{"compound": "SiHCl₃ adsorbed on H-terminated Si(100)-(2×1) with one H per dimer atom", "system": "molecularly adsorbed at 0.85 per nm²", "method": "r2SCAN+rVV10", "shortest adsorbate-surface Si(ads)···H(surf) contact (non-bonded) [Å]": 2.95, "largest adsorption-induced change in Si-Cl bond length [Å]": 0.004, "largest adsorption-induced change in Si-H bond length [Å]": 0.003}